First-principles data

Task: estimate the r2SCAN+rVV10 result for Dy₃ZnC in Pm3̄m.
Answer: density of Dy d states at the Fermi level 0.62 per eV per Dy atom

Q: What does HSE give for TlBiPo₂ in Fd3̄m?
A: The calculated band gap is 0.38 eV.